Calculated properties

Calculations on rhombohedral Rb3Au3As2 in R-3m, rhombohedral with DFT (r2SCAN) yield a mean atomic volume of 30.4 Å^3/atom. With DFT (r2SCAN), we obtain for interstitial Cu in ScHf5N4 in C2/m a Cu binding energy (one added atom) of -1.84 eV, a change in cell volume induced by one extra copper atom of 14.2 Å³ and a net cell magnetic moment change ΔM for one added Cu atom of 0.00 μB. With HSE06+D3, we obtain for tetragonal Zn2SeS in P-4m2, tetragonal a mean atomic volume of 20.7 Å^3/atom. With r2SCAN+U+rVV10, we obtain for NbMoO4 in Cmmm a mh* along the lightest direction of 1.06 mₑ, a highest hole effective mass in any crystal direction of 3.35 mₑ, an energy separation between the VBM and the opposite-spin valence band edge of 0.00 eV and a splitting between the top two valence bands at the VBM of 0.51 eV.